Computed values

SrCuS2O6 [P21] / hybrid DFT (HSE06) / computed minimum direct energy gap: 1.59 eV / mass density: 3.71 g/cm^3
Co2Sb2Se5 [P21/m] / r2SCAN+rVV10 / computed minimum direct energy gap: 0.15 eV